Simulation summary

rev-vdW-DF2 with HSE06 band edges run on rutile germanium dioxide (space group P42/mnm), Mo_i defect, using elemental reference phases for the atomic chemical potentials (remark: a lower state may be missing; an unsure finite-size correction; not checked against measurements) finished: formation energy (E_F = E_g/2) = 3.55 eV, q minimizing the formation energy E_f(q) at E_F = E_g/2 above the VBM = 3 e
rev-vdW-DF2 with HSE06 band edges run on InAl3P4 (space group P-43m), Mo_i defect, ordered alloy, elemental reference states for all atomic chemical potentials (remark: a lower state may be missing; not checked against measurements) finished: formation energy (E_F = E_g/2) = 3.18 eV, q minimizing the formation energy E_f(q) at E_F = E_g/2 above the VBM = 0.00 e
r2SCAN+rVV10 with HSE06 band edges run on Ge4SeS3 (space group P-1), Ru_i defect, chemically ordered alloy, growth conditions giving the lowest formation energy, Δμ(Ru) = -1.02 eV with respect to elemental Ru (remark: a lower state may be missing; not checked against measurements) finished: formation energy (E_F = E_g/2) = 2.29 eV
r2SCAN with HSE06 band edges run on Zn2SnO4 (space group P4122), As on Zn's site, on the 4a site with 6 O neighbours at a mean 2.13 Å, with the pure elements as reservoirs (remark: an unsure finite-size correction; not checked against measurements) finished: formation energy (E_F = E_g/2) = 0.72 eV, q minimizing the formation energy E_f(q) at E_F = E_g/2 above the VBM = 3 e
HSE06 run on MgZnSe2 (space group P-4m2), Ru_i defect, ordered alloy, elemental reference states for all atomic chemical potentials (remark: a lower state may be missing; a hybrid suits this metal reservoir poorly; not checked against measurements) finished: formation energy (E_F = E_g/2) = 2.62 eV, q minimizing the formation energy E_f(q) at E_F = E_g/2 above the VBM = 1 e, energy of formation for net charge +2 with the electron chemical potential at the VBM = -0.03 eV, energy of formation for net charge +1 with the electron chemical potential at the VBM = 1.15 eV, energy of formation for net charge 0 with the electron chemical potential at the VBM = 3.13 eV
rev-vdW-DF2 with HSE06 band edges run on zircon-type hafnium silicate, Pb_Hf defect, using elemental reference phases for the atomic chemical potentials (remark: not checked against measurements) finished: formation energy (E_F = E_g/2) = 9.23 eV, q minimizing the formation energy E_f(q) at E_F = E_g/2 above the VBM = -1 e
HSE06 run on sphalerite (zinc sulfide), Hf_Zn defect, using elemental reference phases for the atomic chemical potentials (remark: a hybrid suits this metal reservoir poorly; not checked against measurements) finished: formation energy (E_F = E_g/2) = 0.14 eV, q minimizing the formation energy E_f(q) at E_F = E_g/2 above the VBM = 2 e, energy of formation for net charge +2 with the electron chemical potential at the VBM = -3.23 eV, energy of formation for net charge +1 with the electron chemical potential at the VBM = -1.09 eV, energy of formation for net charge 0 with the electron chemical potential at the VBM = 2.00 eV
r2SCAN with HSE06 band edges run on LiNbO3-type lithium tantalate, Be_Ta defect, using elemental reference phases for the atomic chemical potentials (remark: not checked against measurements) finished: formation energy (E_F = E_g/2) = 6.39 eV, q minimizing the formation energy E_f(q) at E_F = E_g/2 above the VBM = -3 e
r2SCAN with HSE06 band edges run on zinc-blende boron phosphide, K_B defect, using elemental reference phases for the atomic chemical potentials (remark: not converged with the cell's size; not checked against measurements) finished: formation energy (E_F = E_g/2) = 9.28 eV, q minimizing the formation energy E_f(q) at E_F = E_g/2 above the VBM = 0.00 e
r2SCAN+rVV10 with HSE06 band edges run on rock-salt lead selenide (space group Fm-3m), P_Pb defect, using elemental reference phases for the atomic chemical potentials (remark: not checked against measurements) finished: formation energy (E_F = E_g/2) = 2.26 eV, q minimizing the formation energy E_f(q) at E_F = E_g/2 above the VBM = 1 e
HSE06 run on Al7BN8 (space group Cm), Au_B defect, ordered alloy, elemental reference states for all atomic chemical potentials (remark: not checked against measurements) finished: formation energy (E_F = E_g/2) = 4.12 eV, q minimizing the formation energy E_f(q) at E_F = E_g/2 above the VBM = -2 e, energy of formation for net charge -1 with the electron chemical potential at the VBM = 6.87 eV, energy of formation for net charge -2 with the electron chemical potential at the VBM = 9.16 eV
HSE06 run on YAG (Y3Al5O12) (space group Ia-3d), Cd on Y's site, with the pure elements as reservoirs (remark: a hybrid suits this metal reservoir poorly; not checked against measurements) finished: formation energy (E_F = E_g/2) = 7.08 eV, q minimizing the formation energy E_f(q) at E_F = E_g/2 above the VBM = -1 e, energy of formation for net charge 0 with the electron chemical potential at the VBM = 9.33 eV, energy of formation for net charge -1 with the electron chemical potential at the VBM = 10.22 eV
r2SCAN+rVV10 with HSE06 band edges run on cristobalite-like GeSe2 (space group I-42d), interstitial Mn, in the growth that favours it most, with chemical potentials relative to the elements of -1.57 eV for Mn (remark: a lower state may be missing; not checked against measurements) finished: formation energy (E_F = E_g/2) = 1.41 eV
HSE06 run on Al8SbAs7 (space group F-43m), Sn_As defect, ordered alloy, Wyckoff 24g, coordinated by 4 Al at an average 2.47 Å, chemical potentials set to the elemental phases (all Δμ = 0) (remark: not checked against measurements) finished: formation energy (E_F = E_g/2) = 2.50 eV, q minimizing the formation energy E_f(q) at E_F = E_g/2 above the VBM = -1 e, energy of formation for net charge +1 with the electron chemical potential at the VBM = 2.30 eV, energy of formation for net charge 0 with the electron chemical potential at the VBM = 2.58 eV, energy of formation for net charge -1 with the electron chemical potential at the VBM = 3.33 eV
HSE06 run on silicon carbodiimide nitride (space group Aea2), Cr_i defect, using elemental reference phases for the atomic chemical potentials (remark: a lower state may be missing; a hybrid suits this metal reservoir poorly; not checked against measurements) finished: formation energy (E_F = E_g/2) = 1.83 eV, q minimizing the formation energy E_f(q) at E_F = E_g/2 above the VBM = 1 e, energy of formation for net charge +2 with the electron chemical potential at the VBM = -3.54 eV, energy of formation for net charge +1 with the electron chemical potential at the VBM = -1.06 eV, energy of formation for net charge 0 with the electron chemical potential at the VBM = 2.27 eV, energy of formation for net charge -1 with the electron chemical potential at the VBM = 6.46 eV
HSE06 run on rhombohedral bismuth telluride, Na_Bi defect, using elemental reference phases for the atomic chemical potentials (remark: not checked against measurements) finished: formation energy (E_F = E_g/2) = -0.78 eV, q minimizing the formation energy E_f(q) at E_F = E_g/2 above the VBM = -2 e, energy of formation for net charge -2 with the electron chemical potential at the VBM = 0.09 eV